Calculated properties

Calculations on Sc3ZrY4P4 in C2/m with r²SCAN yield a mean nearest-neighbour (NN) distance of scandium for a coordination number of 8 of 2.841 Å and a mean nearest-neighbour (NN) distance of zirconium for a coordination number of 8 of 2.841 Å.